Relaxed structures from a DFT study of In on Ga's site at the Ga core of the Lomer edge dislocation in GaP (F-43m)

They can include metastable forms and reference structures, such as a clean host or a free molecule. Learned potentials proposed many of the starting structures, and made any amorphous part.

The defect in the dipole's cell (Ga279InP280, charge +1, net moment 1 μB), relaxed in r2SCAN:
560
Lattice="19.1433 -19.3605 -1.9294 19.1434 19.3605 1.9258 0 0 15.4207" pbc="T T T"
Ga 19.172 -17.301 -0.002
P 17.368 -15.868 -0.002
P 21.187 -15.918 -0.002
Ga 19.66 -11.772 -0.003
Ga 23.496 -11.803 -0.003
Ga 15.912 -11.673 -0.002
Ga 12.149 -11.51 -0.002
P 25.493 -10.453 -0.002
P 21.595 -10.388 -0.003
P 10.209 -10.258 -0.001
P 14.08 -10.264 -0.002
P 17.823 -10.338 -0.003
Ga 8.28 -6.443 0.01
Ga 12.126 -6.428 0.004
Ga 15.883 -6.321 0.003
Ga 19.598 -6.223 -0.002
Ga 23.453 -6.208 -0.003
Ga 27.38 -6.123 -0.003
Ga 31.323 -6.123 -0.003
P 10.195 -5.199 0.026
P 6.457 -5.035 0.009
P 13.963 -5.038 0.01
P 17.66 -4.842 -0.001
P 21.47 -4.827 -0.002
P 25.356 -4.769 -0.003
P 33.348 -4.769 -0.003
P 29.352 -4.654 -0.003
Ga 8.998 -1.168 0.037
Ga 5.319 -0.787 0.007
Ga 15.096 -0.784 0.005
Ga 1.467 -0.713 0.001
Ga 18.949 -0.713 -0.001
Ga 22.832 -0.67 -0.002
Ga 35.872 -0.669 -0.003
Ga 26.783 -0.576 -0.003
Ga 31.921 -0.575 -0.003
Ga 11.417 -1.172 0.07
P 18.789 -18.646 1.926
Ga 21.4 -14.551 1.925
Ga 17.587 -14.509 1.925
P 23.408 -13.199 1.925
P 19.546 -13.14 1.925
P 15.839 -12.997 1.925
Ga 10.209 -8.972 1.928
Ga 14.075 -8.976 1.928
Ga 17.831 -9.002 1.927
Ga 21.603 -8.999 1.925
Ga 25.486 -9.021 1.925
Ga 29.352 -9.026 1.925
P 8.266 -7.724 1.935
P 12.146 -7.715 1.93
P 15.952 -7.633 1.929
P 19.693 -7.592 1.926
P 23.532 -7.611 1.925
P 27.418 -7.56 1.925
Ga 10.204 -3.89 1.935
Ga 6.569 -3.718 1.931
Ga 13.847 -3.717 1.93
Ga 17.47 -3.484 1.926
Ga 21.288 -3.452 1.926
Ga 25.225 -3.371 1.925
Ga 33.479 -3.371 1.925
Ga 29.352 -3.222 1.925
P 8.449 -2.437 1.935
P 4.916 -2.128 1.929
P 15.499 -2.126 1.927
P 19.286 -2.064 1.926
P 23.145 -2.032 1.925
P 35.558 -2.031 1.924
P 27.153 -1.927 1.925
P 31.551 -1.927 1.925
Ga 7.864 1.845 1.933
Ga 12.558 1.846 1.931
Ga 3.888 2.017 1.929
Ga 16.531 2.019 1.928
Ga 20.389 2.059 1.926
Ga 24.176 2.117 1.925
Ga 34.53 2.118 1.924
Ga 27.703 2.573 1.925
Ga 31.003 2.574 1.925
P 10.21 2.993 1.928
P 5.993 3.335 1.928
P 14.427 3.339 1.928
P 18.375 3.443 1.926
P 22.193 3.491 1.925
P 25.759 3.769 1.925
P 32.946 3.77 1.924
P 29.353 4.119 1.924
Ga 8.271 7.425 1.928
Ga 12.147 7.427 1.929
Ga 16.068 7.564 1.929
Ga 19.902 7.589 1.926
Ga 23.648 7.686 1.924
Ga 27.413 7.85 1.925
P 10.209 8.889 1.927
P 14.068 8.91 1.927
P 17.969 8.977 1.928
P 21.739 9.023 1.925
P 25.48 9.094 1.924
Ga 23.677 13.043 1.927
Ga 19.962 13.138 1.926
Ga 16.108 13.154 1.926
P 18.09 14.534 1.926
P 21.899 14.519 1.928
P 11.963 -2.442 1.955
Ga 19.171 -17.3 3.853
P 17.368 -15.868 3.853
P 21.186 -15.918 3.853
Ga 19.662 -11.774 3.853
Ga 23.497 -11.803 3.853
Ga 15.914 -11.675 3.854
Ga 12.15 -11.513 3.854
P 25.494 -10.453 3.852
P 21.596 -10.389 3.853
P 10.209 -10.262 3.854
P 14.082 -10.268 3.854
P 17.825 -10.341 3.853
Ga 8.289 -6.425 3.854
Ga 12.124 -6.421 3.854
Ga 15.878 -6.314 3.853
Ga 19.597 -6.223 3.853
Ga 23.452 -6.207 3.853
Ga 27.38 -6.123 3.852
Ga 31.323 -6.123 3.852
P 10.204 -5.176 3.854
P 6.458 -5.03 3.855
P 13.959 -5.03 3.854
P 17.66 -4.841 3.853
P 21.47 -4.827 3.853
P 25.356 -4.769 3.853
P 33.348 -4.769 3.852
P 29.352 -4.654 3.852
Ga 8.996 -1.183 3.854
Ga 11.416 -1.181 3.854
Ga 5.323 -0.786 3.855
Ga 15.092 -0.785 3.853
Ga 1.468 -0.713 3.855
Ga 18.948 -0.713 3.853
Ga 22.832 -0.669 3.853
Ga 35.872 -0.669 3.852
Ga 26.783 -0.575 3.853
Ga 31.921 -0.575 3.852
P 7.426 0.519 3.854
P 12.989 0.52 3.854
P 3.52 0.669 3.855
P 16.896 0.67 3.853
P 20.771 0.714 3.853
P 24.658 0.785 3.853
P 34.047 0.786 3.852
P 28.233 1.294 3.852
P 30.473 1.294 3.852
Ga 10.21 4.464 3.854
Ga 6.155 4.722 3.854
Ga 14.265 4.724 3.854
Ga 18.162 4.811 3.853
Ga 21.974 4.85 3.852
Ga 25.66 5.09 3.852
Ga 33.045 5.091 3.851
Ga 29.353 5.365 3.852
P 8.249 5.976 3.854
P 12.169 5.977 3.854
P 16.154 6.164 3.854
P 20.017 6.222 3.853
P 23.721 6.361 3.851
P 27.419 6.569 3.852
P 31.286 6.569 3.851
Ga 14.074 10.342 3.854
Ga 17.961 10.366 3.854
Ga 21.731 10.361 3.853
Ga 25.481 10.378 3.856
P 23.61 11.731 3.855
P 12.142 11.802 3.854
P 16.029 11.751 3.854
P 19.869 11.772 3.854
Ga 18.272 15.909 3.854
Ga 22.089 15.877 3.855
P 20.273 17.297 3.854
P 18.789 -18.646 5.781
Ga 21.4 -14.551 5.78
Ga 17.587 -14.509 5.781
P 23.41 -13.2 5.781
P 19.546 -13.14 5.781
P 15.84 -12.997 5.782
Ga 10.209 -8.972 5.78
Ga 14.075 -8.976 5.779
Ga 17.831 -9.002 5.78
Ga 21.603 -8.999 5.78
Ga 25.487 -9.021 5.78
Ga 29.352 -9.027 5.779
P 8.266 -7.724 5.773
P 12.146 -7.715 5.777
P 15.953 -7.633 5.778
P 19.693 -7.592 5.78
P 23.532 -7.611 5.78
P 27.419 -7.56 5.78
Ga 10.204 -3.89 5.774
Ga 6.569 -3.718 5.778
Ga 13.848 -3.717 5.777
Ga 17.47 -3.484 5.78
Ga 21.288 -3.452 5.78
Ga 25.225 -3.371 5.78
Ga 33.479 -3.371 5.78
Ga 29.352 -3.222 5.78
P 8.449 -2.437 5.773
P 11.963 -2.442 5.753
P 4.916 -2.128 5.78
P 15.499 -2.126 5.78
P 19.286 -2.064 5.78
P 23.145 -2.032 5.78
P 35.558 -2.031 5.779
P 27.153 -1.927 5.78
P 31.551 -1.927 5.78
Ga 7.864 1.845 5.775
Ga 12.559 1.846 5.776
Ga 3.888 2.018 5.78
Ga 16.531 2.019 5.779
Ga 20.39 2.06 5.78
Ga 24.176 2.118 5.781
Ga 34.529 2.119 5.779
Ga 27.703 2.574 5.78
Ga 31.003 2.574 5.78
P 10.21 2.993 5.78
P 5.993 3.335 5.781
P 14.427 3.339 5.78
P 18.375 3.444 5.781
P 22.194 3.492 5.781
P 25.759 3.769 5.78
P 32.946 3.771 5.78
P 29.353 4.12 5.78
Ga 8.271 7.425 5.78
Ga 12.147 7.426 5.779
Ga 16.068 7.564 5.778
Ga 19.901 7.589 5.78
Ga 23.644 7.68 5.78
Ga 27.412 7.848 5.78
P 10.209 8.889 5.781
P 14.068 8.91 5.781
P 17.968 8.976 5.78
P 21.738 9.022 5.78
P 25.475 9.086 5.78
Ga 23.682 13.047 5.781
Ga 19.964 13.139 5.782
Ga 16.108 13.154 5.782
P 18.09 14.535 5.781
P 21.9 14.52 5.781
Ga 11.418 -1.172 7.638
Ga 19.172 -17.301 7.708
P 17.368 -15.868 7.709
P 21.188 -15.918 7.708
Ga 19.66 -11.772 7.709
Ga 23.497 -11.803 7.708
Ga 15.912 -11.673 7.709
Ga 12.149 -11.51 7.709
P 25.494 -10.453 7.708
P 21.596 -10.388 7.708
P 10.209 -10.258 7.709
P 14.08 -10.264 7.709
P 17.823 -10.338 7.71
Ga 8.28 -6.443 7.698
Ga 12.126 -6.428 7.704
Ga 15.884 -6.321 7.704
Ga 19.598 -6.223 7.708
Ga 23.453 -6.208 7.708
Ga 27.38 -6.123 7.708
Ga 31.324 -6.123 7.707
P 10.195 -5.199 7.682
P 6.457 -5.035 7.7
P 13.963 -5.038 7.697
P 17.66 -4.841 7.707
P 21.471 -4.827 7.708
P 25.356 -4.769 7.707
P 33.348 -4.769 7.707
P 29.352 -4.654 7.707
Ga 8.998 -1.167 7.672
Ga 5.319 -0.786 7.702
Ga 15.096 -0.784 7.702
Ga 1.467 -0.713 7.708
Ga 18.949 -0.713 7.707
Ga 22.833 -0.67 7.708
Ga 35.871 -0.669 7.707
Ga 26.783 -0.575 7.708
Ga 31.921 -0.575 7.707
P 7.422 0.522 7.703
P 12.992 0.522 7.704
P 3.519 0.67 7.709
P 16.897 0.671 7.707
P 20.771 0.714 7.708
P 24.658 0.785 7.708
P 34.047 0.786 7.707
P 28.233 1.294 7.707
P 30.473 1.294 7.707
Ga 10.21 4.469 7.701
Ga 6.157 4.721 7.708
Ga 14.27 4.737 7.699
Ga 18.164 4.812 7.707
Ga 21.975 4.85 7.709
Ga 25.66 5.09 7.708
Ga 33.046 5.091 7.708
Ga 29.353 5.365 7.708
P 8.25 5.978 7.708
P 12.17 5.981 7.706
P 16.159 6.171 7.704
P 20.018 6.222 7.708
P 23.722 6.362 7.709
P 27.419 6.569 7.709
P 31.286 6.569 7.708
Ga 14.074 10.34 7.709
Ga 17.959 10.363 7.709
Ga 21.731 10.36 7.708
Ga 25.481 10.378 7.705
P 16.029 11.75 7.709
P 23.609 11.731 7.706
P 12.142 11.801 7.709
P 19.868 11.77 7.708
Ga 18.272 15.909 7.709
Ga 22.089 15.877 7.707
P 20.273 17.297 7.708
P 11.953 -2.504 9.489
P 18.787 -18.645 9.636
Ga 21.401 -14.551 9.636
Ga 17.587 -14.508 9.636
P 23.41 -13.201 9.635
P 19.547 -13.14 9.636
P 15.839 -12.996 9.637
Ga 10.209 -8.97 9.637
Ga 14.073 -8.972 9.637
Ga 17.828 -8.999 9.637
Ga 21.602 -8.998 9.635
Ga 25.487 -9.022 9.635
Ga 29.352 -9.028 9.635
P 8.271 -7.713 9.637
P 12.144 -7.709 9.636
P 15.949 -7.626 9.637
P 19.692 -7.591 9.636
P 23.532 -7.611 9.635
P 27.419 -7.56 9.635
Ga 10.198 -3.941 9.608
Ga 6.547 -3.736 9.63
Ga 13.872 -3.734 9.624
Ga 17.473 -3.486 9.635
Ga 21.289 -3.453 9.635
Ga 25.225 -3.372 9.635
Ga 33.479 -3.372 9.635
Ga 29.352 -3.223 9.635
P 8.457 -2.463 9.578
P 4.915 -2.127 9.632
P 15.5 -2.122 9.632
P 19.286 -2.063 9.635
P 23.145 -2.032 9.635
P 35.559 -2.032 9.634
P 27.153 -1.927 9.635
P 31.551 -1.927 9.635
Ga 7.873 1.847 9.617
Ga 12.564 1.876 9.607
Ga 3.89 2.018 9.633
Ga 16.532 2.022 9.631
Ga 20.39 2.06 9.635
Ga 24.176 2.117 9.636
Ga 34.53 2.118 9.634
Ga 27.703 2.573 9.635
Ga 31.003 2.574 9.635
P 10.213 3.002 9.632
P 5.998 3.334 9.637
P 14.434 3.357 9.623
P 18.377 3.446 9.635
P 22.194 3.491 9.636
P 25.759 3.769 9.636
P 32.947 3.77 9.635
P 29.353 4.12 9.635
Ga 8.272 7.424 9.636
Ga 12.148 7.425 9.635
Ga 16.067 7.561 9.636
Ga 19.902 7.589 9.636
Ga 23.648 7.685 9.636
Ga 27.413 7.85 9.636
P 10.209 8.888 9.637
P 14.068 8.909 9.636
P 17.967 8.974 9.637
P 21.739 9.023 9.636
P 25.48 9.094 9.636
Ga 23.678 13.043 9.634
Ga 19.962 13.137 9.636
Ga 16.108 13.153 9.637
P 18.09 14.534 9.636
P 21.899 14.518 9.634
Ga 19.172 -17.301 11.564
P 17.368 -15.868 11.563
P 21.188 -15.918 11.563
Ga 19.66 -11.772 11.563
Ga 23.497 -11.803 11.563
Ga 15.912 -11.673 11.564
Ga 12.149 -11.51 11.564
P 25.494 -10.453 11.563
P 21.596 -10.388 11.563
P 10.209 -10.258 11.564
P 14.08 -10.263 11.564
P 17.823 -10.338 11.564
Ga 8.293 -6.427 11.565
Ga 12.125 -6.424 11.564
Ga 15.877 -6.311 11.564
Ga 19.597 -6.223 11.563
Ga 23.452 -6.208 11.563
Ga 27.38 -6.123 11.563
Ga 31.324 -6.123 11.563
P 10.208 -5.169 11.564
P 6.462 -5.028 11.565
P 13.953 -5.022 11.564
P 17.659 -4.84 11.563
P 21.47 -4.827 11.563
P 25.356 -4.769 11.563
P 33.348 -4.769 11.563
P 29.352 -4.654 11.563
Ga 8.729 -1.319 11.565
In 11.452 -1.221 11.564
Ga 5.286 -0.799 11.565
Ga 15.128 -0.79 11.564
Ga 1.461 -0.716 11.565
Ga 18.957 -0.714 11.564
Ga 22.835 -0.67 11.563
Ga 35.87 -0.67 11.562
Ga 26.784 -0.576 11.563
Ga 31.921 -0.575 11.562
P 7.404 0.546 11.565
P 13.074 0.634 11.564
P 3.51 0.677 11.565
P 16.911 0.68 11.564
P 20.776 0.715 11.564
P 24.659 0.785 11.564
P 34.047 0.786 11.562
P 28.233 1.293 11.563
P 30.473 1.294 11.563
Ga 10.211 4.469 11.565
Ga 6.159 4.721 11.565
Ga 14.264 4.726 11.564
Ga 18.163 4.811 11.564
Ga 21.975 4.85 11.564
Ga 25.66 5.09 11.563
Ga 33.045 5.091 11.563
Ga 29.353 5.365 11.563
P 8.251 5.978 11.565
P 12.169 5.979 11.564
P 16.154 6.164 11.564
P 20.017 6.222 11.564
P 23.722 6.362 11.563
P 27.419 6.569 11.563
P 31.286 6.57 11.563
Ga 14.074 10.34 11.564
Ga 17.96 10.363 11.564
Ga 21.732 10.361 11.564
Ga 25.486 10.384 11.564
P 16.029 11.75 11.564
P 23.611 11.732 11.563
P 12.142 11.801 11.564
P 19.869 11.77 11.564
Ga 18.271 15.907 11.563
Ga 22.085 15.871 11.561
P 20.274 17.297 11.562
P 18.789 -18.646 13.491
Ga 21.4 -14.551 13.492
Ga 17.586 -14.508 13.491
P 23.409 -13.2 13.49
P 19.546 -13.14 13.491
P 15.839 -12.996 13.491
Ga 10.209 -8.97 13.492
Ga 14.073 -8.972 13.491
Ga 17.828 -8.999 13.49
Ga 21.602 -8.998 13.49
Ga 25.487 -9.021 13.491
Ga 29.352 -9.027 13.491
P 8.271 -7.713 13.492
P 12.144 -7.709 13.492
P 15.949 -7.626 13.491
P 19.692 -7.591 13.491
P 23.532 -7.611 13.49
P 27.418 -7.56 13.49
Ga 10.197 -3.941 13.52
Ga 6.546 -3.737 13.5
Ga 13.871 -3.734 13.503
Ga 17.473 -3.486 13.492
Ga 21.289 -3.453 13.491
Ga 25.225 -3.372 13.49
Ga 33.479 -3.372 13.49
Ga 29.352 -3.223 13.49
P 4.915 -2.127 13.498
P 15.5 -2.122 13.495
P 19.286 -2.063 13.492
P 23.145 -2.032 13.491
P 35.559 -2.032 13.49
P 27.153 -1.927 13.49
P 31.551 -1.927 13.49
Ga 7.873 1.847 13.512
Ga 12.564 1.876 13.521
Ga 3.89 2.018 13.497
Ga 16.532 2.022 13.497
Ga 20.391 2.06 13.492
Ga 24.176 2.117 13.491
Ga 34.53 2.118 13.49
Ga 27.703 2.573 13.49
Ga 31.003 2.574 13.49
P 10.213 3.002 13.497
P 5.998 3.334 13.492
P 14.434 3.357 13.506
P 18.377 3.445 13.493
P 22.194 3.492 13.492
P 25.76 3.769 13.491
P 32.946 3.77 13.49
P 29.353 4.12 13.49
Ga 8.272 7.424 13.493
Ga 12.148 7.425 13.494
Ga 16.067 7.561 13.492
Ga 19.902 7.588 13.492
Ga 23.648 7.685 13.491
Ga 27.413 7.85 13.49
P 10.209 8.888 13.493
P 14.068 8.909 13.492
P 17.967 8.974 13.492
P 21.739 9.023 13.491
P 25.48 9.093 13.491
Ga 23.68 13.044 13.491
Ga 19.963 13.137 13.491
Ga 16.108 13.153 13.492
P 18.091 14.534 13.491
P 21.901 14.519 13.491
P 8.456 -2.464 13.551
P 11.953 -2.503 13.64
P 7.422 0.521 15.427
P 12.992 0.522 15.425
P 3.52 0.67 15.422
P 16.897 0.671 15.42
P 20.771 0.714 15.419
P 24.658 0.785 15.419
P 34.047 0.786 15.417
P 28.233 1.293 15.418
P 30.473 1.294 15.418
Ga 10.21 4.469 15.428
Ga 6.157 4.721 15.422
Ga 14.271 4.737 15.43
Ga 18.164 4.812 15.421
Ga 21.976 4.851 15.419
Ga 25.661 5.09 15.418
Ga 33.045 5.091 15.417
Ga 29.353 5.365 15.418
P 8.25 5.978 15.421
P 12.17 5.981 15.423
P 16.159 6.171 15.424
P 20.018 6.222 15.419
P 23.723 6.362 15.418
P 27.419 6.569 15.418
P 31.286 6.57 15.417
Ga 14.075 10.34 15.42
Ga 17.96 10.363 15.419
Ga 21.732 10.361 15.418
Ga 25.486 10.384 15.417
P 16.029 11.75 15.42
P 23.611 11.732 15.418
P 12.142 11.801 15.42
P 19.869 11.77 15.419
Ga 18.271 15.907 15.419
Ga 22.085 15.871 15.421
P 20.274 17.297 15.42
